Ni₅CuAl₆ (space group Cmmm) by GGA-PBEsol -> near-Fermi-level density of states (DOS, window half-width ≈ 0.4 eV) 0.345 states/eV per atom
MoPt₂Si₃ (space group Pmc2₁), antimony at the silicon position (SbSi) (next to 1 Mo, 5 Pt and 2 Si), 1 of 12 replaced by PBE+rVV10L -> near-Fermi-level density of states (DOS, window half-width ≈ 0.4 eV) 0.237 states/eV per atom
Sn₂Si₅C₅ (space group Cm) by optB88-vdW -> near-Fermi-level density of states (DOS, window half-width ≈ 0.4 eV) 0.190 states/eV per atom
HfTa₂C₃ (space group P3̄m1) by PW91 -> near-Fermi-level density of states (DOS, window half-width ≈ 0.4 eV) 0.287 states/eV per atom
Li₂Ag₄SnGe (space group R3̄m) by GGA-PBE -> near-Fermi-level density of states (DOS, window half-width ≈ 0.4 eV) 0.249 states/eV per atom
TaNbAl6 (space group Cmmm), neutral Nb-on-Ta antisite, 32-atom cell by r²SCAN -> near-Fermi-level density of states (DOS, window half-width ≈ 0.4 eV) 0.135 states/eV per atom
CoNi₃Si₈ (space group Cmmm), gold at the nickel position (AuNi) (site 1 of 2), 1 of 6 replaced by r²SCAN -> near-Fermi-level density of states (DOS, window half-width ≈ 0.4 eV) 0.231 states/eV per atom
HfNiSi₂ (space group Pmn2₁) by GGA-PBEsol -> near-Fermi-level density of states (DOS, window half-width ≈ 0.4 eV) 0.307 states/eV per atom
Si₄CGe₃ (space group Amm2), antimony at the silicon position (SbSi) (next to 2 C), 1 of 16 replaced by GFN1-xTB (tight binding) -> near-Fermi-level density of states (DOS, window half-width ≈ 0.4 eV) 0.183 states/eV per atom
Ag₅CuSn₂ (space group P2₁/m), bismuth at the tin position (BiSn) (next to 11 Ag and 1 Cu), 25% Bi doping by BLYP -> near-Fermi-level density of states (DOS, window half-width ≈ 0.4 eV) 0.255 states/eV per atom
Zr2Si (space group I4/mcm), Zn substituting for Si, 1 in 8 by GGA-PBEsol -> near-Fermi-level density of states (DOS, window half-width ≈ 0.4 eV) 0.678 states/eV per atom
ZrWS₃Se (space group P3m1), neutral vacancy on the tungsten sublattice (VW), 24-atom host supercell by GFN1-xTB (tight binding) (remark: doubtful: it relaxed to a cell whose proportions differ from the given one's by over 8%) -> near-Fermi-level density of states (DOS, window half-width ≈ 0.4 eV) 0.508 states/eV per atom
Sn₃Si₅ (space group Cm) by GGA-PBEsol -> near-Fermi-level density of states (DOS, window half-width ≈ 0.4 eV) 0.188 states/eV per atom
MnP-type PtSi by GGA-PBEsol -> near-Fermi-level density of states (DOS, window half-width ≈ 0.4 eV) 0.248 states/eV per atom
HfTi₂N₃ (space group P3̄m1) by GGA-PBEsol -> near-Fermi-level density of states (DOS, window half-width ≈ 0.4 eV) 0.363 states/eV per atom
Si₃C (space group P4̄m2), phosphorus at the silicon position (PSi) (next to 2 C), 1 of 24 replaced by WC -> near-Fermi-level density of states (DOS, window half-width ≈ 0.4 eV) 0.122 states/eV per atom